Simulation summary

Formula	Case	Functional	Remark	Isotropic hyperfine parameter a(⁶⁹Ga) [MHz]	Anisotropic part (A∥ − a$_{iso}$)/2 of the ⁶⁹Ga hyperfine interaction [MHz]
gallium(III) nitride (GaN)	Mn-Zn pair (Mn$_{\mathrm{Ga}}$–Zn$_{\mathrm{Ga}}$), charge -1, spin 2, about Cs symmetry, nucleus: Ga with 4 N at 1.95 Å, 3.2 Å from the atom with the most spin, mean of 2 alike	HSE	the isotropic part lacks core polarization	8.83	0.68